Within DFT (r2SCAN), Lu2CuSi3 (space group Imm2, #44) is found to have an E_f of -0.68 eV atom⁻¹.

Within DFT (r2SCAN), Li2MgCl4 (space group Pc) is found to have an E_f of -2.06 eV atom⁻¹.

Within HSE06+D3, MoS3 (space group P-1, #2) is found to have an E_f of -0.45 eV atom⁻¹. Experimentally, MoS3 (phase not stated) has a formation enthalpy of -0.663 eV/atom (298 K).

Tl2Pd5Se6 (space group R-3m, #166) was studied in DFT (r2SCAN), where its E_f equals -0.42 eV atom⁻¹.

Within HSE06+D3, monoclinic Ag2CO3 is found to have an E_f of -0.76 eV atom⁻¹. Measurements on it find a formation enthalpy of -506.14 kJ/mol (298 K).

Within DFT (r2SCAN), La2NiPdI (space group Cm) is found to have an E_f of -0.90 eV atom⁻¹.

Within DFT (r2SCAN), Nb2O5 (space group Pmm2, #25) (without spin polarization) is found to have an E_f of -2.80 eV atom⁻¹. As measured, Nb2O5 (phase not stated) has a formation enthalpy of -1898.7 kJ/mol, or -2.8112 eV/atom.

Within DFT (r2SCAN), Sr4PbO5 (space group I4/m, #87) is found to have an E_f of -2.61 eV atom⁻¹.

Within DFT (r2SCAN), Ba2Zn2As2O (space group P-6m2) is found to have an E_f of -1.39 eV atom⁻¹.

Within DFT (r2SCAN), NaCd2SbTe (space group P-3m1, #164) is found to have an E_f of -0.51 eV atom⁻¹.

Ge2SeBr2 (space group Cm, #8) was studied in r²SCAN+rVV10, where its E_f equals -0.38 eV atom⁻¹.

Tl3BrCl2 (space group P-3m1, #164) was studied in DFT (r2SCAN), where its E_f equals -1.10 eV atom⁻¹.

LiScTe2 (space group P3m1, #156) was studied in r²SCAN+rVV10, where its E_f equals -1.34 eV atom⁻¹.

TaTc3 (space group Fm-3m) was studied in DFT (r2SCAN), where its E_f equals -0.08 eV atom⁻¹.

Pt3C2O2 (space group P-31m) was studied in DFT (PBEsol), where its E_f equals -0.31 eV atom⁻¹.

Within r²SCAN+rVV10, GaSeBr (space group P3m1, #156) is found to have an E_f of -0.82 eV atom⁻¹.